Simulation summary

Q: What does r²SCAN give for Ga3Ti4Zn (space group No. 69)?
A: The bulk modulus is 127 GPa.

Task: estimate the r2SCAN+rVV10 result for K(110) on HfO2(101) (tetragonal zirconia structure) (remark: this method failed a lab check: a work of adhesion's change between two substrates).
Answer: work of separation 0.370 J/m², work of adhesion (at most twice the metal's surface energy) 0.265 J/m² and contact angle 0 degrees

Task: estimate the r²SCAN result for CaGaPt (space group No. 198).
Answer: net magnetic moment 0.00 μB/atom

Task: estimate the r2SCAN with HSE06 band edges result for a film of lutetium on Ga2AsSb(001) (remark: this method failed a lab check: a barrier's change between two contacts on one III–V crystal; this method failed a lab check: a barrier's change between two nitrides or other such compounds on Si or Ge).
Answer: electron barrier -0.262 eV and hole barrier 0.673 eV

Task: estimate the r2SCAN+rVV10 result for a copper(001)/yttrium oxide (110) (bixbyite structure) stack.
Answer: spacing 2.09 Å

Task: estimate the r2SCAN with HSE06 band edges result for the Al3Pb/a-HfO2 interface (remark: a learned potential made the glass; doubtful).
Answer: hole barrier 4.42 eV

Task: estimate the r2SCAN+rVV10 with HSE06 band edges result for P31c Ge3N4(10-10) on I-42d ZnCN2(110).
Answer: valence offset (film less substrate) 0.229 eV and conduction offset (film less substrate) -0.868 eV

Q: What does r2SCAN+rVV10 give for the strontium telluride (100)/chromium nitride (100) interface?
A: The work of separation is 0.679 J/m², the shortest distance across is 2.82 Å and the interface dipole is -0.411 eV.

Q: What does r2SCAN+rVV10 give for the molybdenum phosphide (10-11)/Hf3AlN(010) interface?
A: The work of separation is 5.33 J/m², the shortest distance across is 2.45 Å and the contact potential is 0.0469 eV.

Q: What does r2SCAN+rVV10 give for the RuIn3(100)/tellurium dioxide (110) interface?
A: The work of separation is 1.84 J/m², the shortest distance across is 2.02 Å and the interface dipole is -0.968 eV.

Task: estimate the r2SCAN+rVV10 with HSE06 band edges result for beryllium silicon nitride (010) on AgYTe2(100).
Answer: valence offset (film less substrate) -2.35 eV and conduction offset (film less substrate) 2.72 eV

Task: estimate the HSE06+SOC result for Al0.0625Ga0.9375As0.8125Sb0.1875/Al0.75Ga0.25As on In0.5625Al0.4375P(001).
Answer: electron barrier from the first layer into the second 0.223 eV, hole barrier from the first layer into the second 0.622 eV, calculated first layer's gap 1.07 eV and calculated second layer's gap 1.92 eV

Task: estimate the HSE06+SOC result for CdS0.75Te0.25/GaSb on GaSb(110) (remark: this method failed a lab check: barrier for electrons).
Answer: electron barrier from the first layer into the second 0.596 eV

Q: What does r2SCAN+rVV10 with HSE06 band edges give for t-HfO2(001) on strontium metasilicate (11-1)?
A: The valence offset (film less substrate) is 0.230 eV and the conduction offset (film less substrate) is 0.0768 eV.

Q: What does r2SCAN+rVV10 give for the Ti2AlN(0001)/rock-salt niobium nitride (100) interface?
A: The work of separation is 3.60 J/m², the shortest distance across is 2.08 Å and the contact potential is 1.67 eV.

Task: estimate the r2SCAN+rVV10 with HSE06 band edges result for beryllium sulfide (110) on Si2CN4(100).
Answer: valence offset (film less substrate) 0.449 eV and conduction offset (film less substrate) -1.24 eV

Q: What does r²SCAN give for BaCu2O2 (space group I41/amd)?
A: The calculated band gap is 1.58 eV.

Task: estimate the r2SCAN+rVV10 with HSE06 band edges result for lanthanum oxyorthosilicate (010) with a hexagonal lanthanum(0001) overlayer, coincidence cell 2 (remark: this method failed a lab check: a barrier's change between two metals on one substrate).
Answer: electron barrier 1.39 eV and hole barrier 4.85 eV

Q: What does r2SCAN+rVV10 with HSE06 band edges give for Sr3P2O8(0001) on rhombohedral molybdenum disulfide (0001)?
A: The valence offset (film less substrate) is -0.192 eV and the conduction offset (film less substrate) is 5.93 eV.

Task: estimate the r2SCAN+rVV10 with HSE06 band edges result for F-43m GaP(111)B on P-3m1 La2O3(0001).
Answer: valence offset (film less substrate) 1.92 eV and conduction offset (film less substrate) -1.15 eV

Task: estimate the r2SCAN+rVV10 result for the vanadium(111)/hexagonal molybdenum disulfide (0001) interface (remark: this method failed a lab check: work of separation).
Answer: work of separation 2.20 J/m²

Task: estimate the r2SCAN+rVV10 with HSE06 band edges result for barium triselenide (001) with a niobium-germanium(100) overlayer (remark: this method failed a lab check: a barrier's change between two metals on one substrate).
Answer: electron barrier 1.41 eV and hole barrier 0.449 eV

Task: estimate the r2SCAN+rVV10 result for the diplatinum silicide (101)/TbHg(111) interface.
Answer: work of separation 3.24 J/m², shortest distance across 2.59 Å and contact potential 2.10 eV

Task: estimate the a dielectric-dependent hybrid+SOC result for the interface of K0.5Ag0.5SbO3 with La0.5Bi0.5Ga0.75Sc0.25O3, pseudomorphic on SrTiO3(001).
Answer: hole barrier from the first layer into the second -0.292 eV, calculated first layer's gap 1.16 eV and calculated second layer's gap 3.94 eV